DFT results

cubic carbon diselenide (Pa-3), at 0.5 GPa by HSEsol -> theoretical smallest direct gap 3.116 eV, hole mass (harmonic mean over directions) 0.970 m_e